[r2SCAN+rVV10] perovskite SrTiO3 with 1 Zn for Ti and 2 La for Sr in 8 formula units, lowest arrangement found, stress-free, space group P1 (remark: not checked against measurements): fraction of O character at the top of the valence band = 0.71, fraction of Zn character at the top of the valence band = 0.24, fraction of Ti character at the top of the valence band = 0.05, normalized projection of the CBM onto Ti atoms = 0.92, normalized projection of the CBM onto O atoms = 0.05